Compound & Symmetry & System & Method & Remark & Result \\
\hline
trigonal TiTaWCo$_{9}$ & #156 & +2.4% uniaxial strain along [0001] & EAM (force field) & - & ΔE vs. the undeformed cell 5.812 meV per atom; uniaxial stress (tension positive) 6.236 GPa \\
tetragonal CoGa$_{3}$ & #136 & -1% uniaxial strain along [001] & LDA & doubtful: the average over energy may be far from the value at the Fermi level itself, and can even change the other way & DOS within ~0.4 eV of E$_{F}$ 0.334 states/eV per atom \\